Task: estimate the r²SCAN ΔSCF on r²SCAN+rVV10 geometries result for a surface O atom (bonded to H and Zn, and to Zn of the adsorbate; 0.6 Å above the adsorbate-free surface's top heavy atom) beside the adsorbed product of the step O-H* + ZnMe2 → O-ZnMe* + CH4 on (0001) face of wurtzite-structure ZnO after hydroxylation, carrying 5.6 OH bridges per nm² (coverage 0.92 per nm²) (remark: its lab check passed, but had no case like this; the slab has an unscreened polarization field; the product may have lower forms).
Answer: O 1s core-level shift from the substrate line (final-state part only) 1.15 eV